First-principles data

Calculations on orthorhombic ZrSnS₄ (Imma, no. 74) with r2SCAN yield a hole conductivity effective mass (directional harmonic mean) of 0.727 m₀. With PBEsol, we obtain for cubic Ra₂VNbO₆ (Fm3̄m, no. 225) (remark: not the ground state) a cell parameter a of 8.105 angstrom. Calculations on the neutral Ge vacancy (V_Ge) (site 1 of 7) in orthorhombic SnGe₁₃ (Imm2, no. 44) (28-atom supercell, Ge-rich conditions) with LDA yield a formation energy of 1.8 eV. With PBEsol, we obtain for Ba8ZnGa2 (C2/m) an elastic-constant Debye temperature TD of 133.6 K. Calculations on a Cr substitutional on Mo (Cr_Mo) (next to 6 Se) in trigonal NbMo₃Se₄Te₄ (P3m1, no. 156) (on 1 of 9 sublattice sites) with r2SCAN+rVV10 (remark: doubtful: the cells may be in different spin or electronic states, so their differences needn't come from the stated change) yield an electronic density of states near the Fermi level (within about 0.4 eV) of 0.262 states/eV per atom, a spin polarisation in the vicinity of the Fermi level of -8.62 % and a net spin magnetic moment per cell of 2.503 μB. With r2SCAN, we obtain for monoclinic CuTi₂O₅ (C2/c, no. 15) a max. atomic spin moment ms of 0.660 μB. Calculations on the monoclinic La₆P₅S(010) surface (C2/m, no. 12) (12.6 Å thick layer) with r2SCAN+D4 yield an electronic density of states near the Fermi level (within about 0.2 eV) of 0.276 states/eV per atom. With r2SCAN, we obtain for a neutral O interstitial in Ag2RhCl6 (R-3) (36-atom cell) an electronic density of states near the Fermi level (within about 0.4 eV) of 0.649 states/eV per atom. Calculations on a Cl substitutional on S (Cl_S) (4-fold site) in trigonal Nb₆SnS₈ (P3̄, no. 147) (on 1 of 24 sublattice sites) with PBEsol yield a cell parameter a of 9.487 angstrom, a lattice constant c of 3.349 angstrom, an average distance from the dopant site to its 4 nearest neighbors of 2.555 angstrom and a ΔV_atom/V_atom of 0.273 %. Calculations on the orthorhombic YbPd₂Si(010) surface (Pnma, no. 62) (10.3 Å thick layer) with r2SCAN yield an E_vac − EF of 3.8 eV. Calculations on trigonal Hf₄PtSe₆Te₄ (P3m1, no. 156) with r2SCAN+rVV10 (remark: doubtful: it includes the strain energy of another functional's geometry) yield an E_f of -1.1 eV per atom. With r2SCAN, we obtain for a neutral Ti-on-V antisite in TiVO3 (R32) (40-atom cell, from the pure elements) (remark: not the ground state) a formation energy of -1.3 eV. Calculations on monoclinic La₂Rh₂In₃ (C2/m, no. 12) with MACE-MPA-0 (machine-learned potential) (remark: without LO-TO splitting) yield a highest phonon wavenumber at q = 0 (without LO–TO splitting) of 172 1/cm. With PBEsol, we obtain for a neutral As-on-Zn antisite defect (As_Zn) in tetragonal zinc diarsenide (I4₁22, no. 98) (24-atom supercell, Zn-rich conditions) (remark: doubtful) a formation energy of 1.8 eV. Calculations on tetragonal Mg₂Zr₂Zn (I4/mmm, no. 139) with r2SCAN yield an electronic density of states near the Fermi level (within about 0.2 eV) of 0.648 states/eV per atom. With PBEsol, we obtain for Zn substituting for Ga in ScAuGa (P-62m) (16.7% Zn) (remark: doubtful) an electronic density of states near the Fermi level (within about 0.4 eV) of 0.369 states/eV per atom.